Q: What does GGA-PBEsol give for Rh3NiGa2 (P4/mmm)?
A: The compression modulus is 224 GPa.

Task: estimate the PET-OMat-S (machine-learned potential) result for Ti3MoRh2 (P-3m1).
Answer: compression modulus 185 GPa

Q: What does GGA-PBEsol give for Al6PAs5 (C2)?
A: The compression modulus is 75 GPa.

Q: What does rVV10 give for LaBrI2 (Cmcm)?
A: The compression modulus is 22 GPa.

Q: What does PET-MAD-S 1.6 (machine-learned potential) give for Hf2Se3 (P21/m)?
A: The compression modulus is 68 GPa.

Q: What does PET-OMAD-S (machine-learned potential) give for Ga4AlN2P3 (R3m)?
A: The compression modulus is 101 GPa.

Task: estimate the GGA-PBEsol result for W4Re3MoSn4 (Amm2).
Answer: compression modulus 172 GPa

Task: estimate the MACE-MPA-0 (machine-learned potential) result for MnZnCr3AlSe8 (R3m).
Answer: compression modulus 66 GPa

Q: What does MACE-MPA-0+D3(BJ) (machine-learned potential) give for ordered ZnGe0.5Si0.5As2 (I-4)?
A: The compression modulus is 75 GPa.

Q: What does SevenNet-l3i5 (machine-learned potential) give for ZrTi5Ge3 (Amm2)?
A: The compression modulus is 122 GPa.

Task: estimate the PET-MAD-S 1.6 (machine-learned potential) result for ordered Cd0.75Zn0.25S0.75Te0.25 (R3m).
Answer: compression modulus 56 GPa

Q: What does MEAM (force field) give for CrNi5 (P4/mmm)?
A: The compression modulus is 185 GPa.

Q: What does PET-OMat-S+D3(BJ) (machine-learned potential) give for Na6CrFeSi2C2O14 (Pm) (remark: not the ground state)?
A: The compression modulus is 77 GPa.

Task: estimate the HSE06 hybrid DFT result for ordered CoPTe0.25Se0.75 (Pc).
Answer: compression modulus 131 GPa

Q: What does GGA-PBEsol give for YNi2Al2 (I4/mmm)?
A: The compression modulus is 119 GPa.

Q: What does SevenNet-l3i5 (machine-learned potential) give for Ti3Co2Cu3 (P-62m) (remark: doubtful: it relaxed to a cell whose proportions differ from the given one's by over 8%)?
A: The compression modulus is 146 GPa.